Mn4Co3Ni (P4/mmm); MEAM (force field); softest optical mode frequency at q = 0 (negative if unstable): 97.77 cm-1
Al4Cu5Ni (Cm); PET-OMat-S (machine-learned potential); softest optical mode frequency at q = 0 (negative if unstable): 95.86 cm-1
Ni3Co8Fe (P-31m); MEAM (force field); softest optical mode frequency at q = 0 (negative if unstable): 107.2 cm-1
RbGeSbBr6 (P312); DFT-PBEsol; softest optical mode frequency at q = 0 (negative if unstable): 13.98 cm-1